First-principles data

Crystal & System & Functional & Remark & log10 of the net turnover frequency in s⁻¹ at 150 °C, neglecting competing reactions & log10 of the net turnover frequency in s⁻¹ at 250 °C, neglecting competing reactions & log10 of the net turnover frequency in s⁻¹ at 350 °C, neglecting competing reactions \\
\hline
amorphous SiO$_{2}$ surface with an OH density of 4.1 nm⁻² & reaction O-[C4H12NSi]* + Hf(OtBu)4 → O-Hf(OtBu)3* + [C4H12NSi]OtBu (Hf(OtBu)4 = tetrakis(tert-butoxo)hafnium) at a full inhibitor layer of bis(dimethylamino)dimethylsilane (bound by SiMe2(NMe2)2 + H* → SiC4H12N* + C2H7N; 2.1 per nm²), less one molecule per cell,, lateral cell area 1.45 nm², under 10 Pa of gas & transition-state theory on ωB97M-V//r2SCAN+rVV10 & not checked against measurements; crowded by its periodic images; from a constrained structure, not a true saddle; one patch of a glass that a learned potential made; the reference layer relaxed to a lower form; the slab has a lower form; with estimated vibrations & -12.6 & -11.2 & -10.3 \\